Simulation summary

Compound & Case & Functional & Length of the new Si-F bond in the product [Å] \\
\hline
(110) surface of silicon with every outermost atom terminated by a single fluorine atom & etch step (*Si)(*SiF)SiF2 + F(g) → (*Si)SiF3 + *SiF• (F• breaking the Si-Si chain bond; once the site has reacted with 1 F2), 1.25 nm² cell & r2SCAN+rVV10 & 1.58 \\